DFT results

the reaction Mo((CH3)3CN)2(N(CH3)2)2* → Mo((CH3)3CN)(N(CH3)2)2* + (CH3)3CN* on Mo(321) precovered with 3.0 N(CH3)2 per nm², 1.67 nm² cell
functional: rev-vdW-DF2
remark: this method missed its lab check on clean surfaces' barriers; the saddle has no imaginary mode on a rigid slab; any barrier to entering the layer is left out
energy of the transition state relative to the gas-phase reactant: 0.68 eV

reaction HF* → F* + H* on Ru/Si-terminated CsCl-type RuSi(110) precovered with 10.3 F per nm², slab area 0.97 × 10⁻¹⁴ cm² per cell
functional: r²SCAN+rVV10//rev-vdW-DF2
remark: the same calculation in rev-vdW-DF2 missed its lab check on clean surfaces' barriers; the layer has a lower arrangement that the search missed; the barrier may be too high, as the path starts above the reactants' lowest state; the surface itself rearranges; counts from the reactant's rearranged layer; the top may be too high, as its layer is in a higher form than the reactant's; the search may have missed a lower arrangement of the layer; may include a further rebuilding of the surface; the layer is metastable; a lower path, on which other bonds change too, may exist
energy of the transition state relative to the gas-phase reactant: 1.64 eV

reaction SiH3Cl* → SiH2Cl* + H* on Si-terminated PtSi(011) (axes b < a < c) precovered with 17.7 Pt per nm², slab area 1.58 × 10⁻¹⁴ cm² per cell
functional: r²SCAN+rVV10//rev-vdW-DF2
remark: the same calculation in rev-vdW-DF2 missed its lab check on clean surfaces' barriers; the path may rise further; only an estimate, as no saddle converged; further bonds break past the saddle; the top lies below the separated reactants or products
energy of the transition state relative to the gas-phase reactant: -0.77 eV

O2* → 2O* step on Rh(111) precovered with methylcyclopentadienyl (MeCp) at 1.9 per nm², slab area 1.57 × 10⁻¹⁴ cm² per cell
functional: r²SCAN+rVV10//rev-vdW-DF2
remark: the same calculation in rev-vdW-DF2 missed its lab check on clean surfaces' barriers; any barrier to entering the layer is left out; the slab's lower magnetic state isn't used
energy of the transition state relative to the gas-phase reactant: -1.79 eV

dissociation of adsorbed Si2H6 into 2 adsorbed SiH3 on the Si-terminated Mo3Si(110) surface precovered with 5.9 I per nm², slab area 1.35 × 10⁻¹⁴ cm² per cell
functional: RPBE//rev-vdW-DF2
remark: the layer rearranges into a higher form than its reference, and a lower one may exist
energy of the transition state relative to the gas-phase reactant: 2.96 eV

(CH3)3CNH2* → CH3C(CH2)(CH3)NH2* + H* on Ru(0001) already carrying 4.9 × 10¹⁴ C2H5/cm², slab area 1.02 × 10⁻¹⁴ cm² per cell
functional: r²SCAN+rVV10//rev-vdW-DF2
remark: the same calculation in rev-vdW-DF2 missed its lab check on clean surfaces' barriers; the layer has a lower arrangement that the search missed; the layer rearranges into a higher form than its reference, and a lower one may exist; the search may have missed a lower arrangement of the layer; any barrier to entering the layer is left out
energy of the transition state relative to the gas-phase reactant: 0.05 eV

reaction Ru(chd)(CO)3* → Ru(CO)3* + chd* on Al-terminated RuAl(100) precovered with 1.2 chd per nm², 1.61 nm² cell, chd: 1,3-cyclohexadiene
functional: RPBE//rev-vdW-DF2
remark: a lower path may have been missed; any barrier to entering the layer is left out; DFT didn't follow the whole path
energy of the transition state relative to the gas-phase reactant: 1.15 eV

H loss from Si3H8* to give SiH3SiHSiH3* and H* on the Si-terminated (10-12) facet of NbSi2 already carrying 5.2 I adatoms per nm², slab area 1.53 × 10⁻¹⁴ cm² per cell
functional: RPBE//rev-vdW-DF2
remark: the layer rearranges into a higher form than its reference, and a lower one may exist; any barrier to entering the layer is left out
energy of the transition state relative to the gas-phase reactant: 1.30 eV

reaction SiCl4* → SiCl3* + Cl* on Si-terminated tetragonal MoSi2(112) precovered with 3.6 (Cp) per nm², slab area 1.65 × 10⁻¹⁴ cm² per cell
functional: RPBE//rev-vdW-DF2
remark: the barrier may be too high, as the path starts above the reactants' lowest state; the layer rearranges into a higher form than its reference, and a lower one may exist; the search may have missed a lower arrangement of the layer; the saddle is mainly another motion than the bond's breaking
energy of the transition state relative to the gas-phase reactant: 4.55 eV

dissociation of adsorbed Si3H8 into adsorbed SiH3SiH2 and SiH3 on the Co/Si-terminated CoSi(100) surface bearing 3.4 CH2CHCH2 per nm², slab area 1.17 × 10⁻¹⁴ cm² per cell
functional: r²SCAN+rVV10//rev-vdW-DF2
remark: the same calculation in rev-vdW-DF2 missed its lab check on clean surfaces' barriers; the barrier may be far too high, as the path may not begin at the reactant's lowest pose; the layer rearranges into a higher form than its reference, and a lower one may exist; a lower path, on which other bonds change too, may exist; the slab's lower magnetic state isn't used
energy of the transition state relative to the gas-phase reactant: 0.45 eV
energy of the transition state less that on the clean surface, both relative to the gas: 3.97 eV

reaction Ni(CH2CHCH2)2* → Ni(CH2CHCH2)* + CH2CHCH2* on Ni/Si-terminated NiSi(111) precovered with 5.2 I per nm², slab area 1.16 × 10⁻¹⁴ cm² per cell
functional: RPBE//rev-vdW-DF2
remark: the saddle has no imaginary mode on a rigid slab; the surface itself rearranges; the top lies below the separated reactants or products
energy of the transition state relative to the gas-phase reactant: 1.74 eV
energy of the transition state less that on the clean surface, both relative to the gas: 2.71 eV

reaction SiHCl3* → SiCl3* + H* on Si-terminated IrSi(011) (axes b < a < c) precovered with 19.1 Ir per nm², slab area 1.57 × 10⁻¹⁴ cm² per cell
functional: r²SCAN+rVV10//rev-vdW-DF2
remark: the same calculation in rev-vdW-DF2 missed its lab check on clean surfaces' barriers; further bonds break past the saddle
energy of the transition state relative to the gas-phase reactant: -0.58 eV